Computed values

Ba2ZnIn [Fm-3m], (110) surface, 8.7 Å film
functional: PET-MAD-S 1.6 (machine-learned potential)
surface energy per unit area: 0.48 J m⁻²

Au₃Sn₂Bi₂ [C2/m, #12], (1 1 0) surface, 4.0 Å film
functional: r²SCAN+SOC
remark: doubtful: it includes the strain energy of another functional's geometry
surface energy per unit area: 0.47 J m⁻²

Cs2Li3At5 [C2/m], (010) surface, 9.6 Å film
functional: PET-MAD-S 1.6 (machine-learned potential)
surface energy per unit area: 0.12 J m⁻²

TiNiGeSi [Pmn2₁, #31], (1 0 0) surface, 5.8 Å film
functional: DFT (LDA)
remark: doubtful: it includes the strain energy of another functional's geometry
surface energy per unit area: 1.60 J m⁻²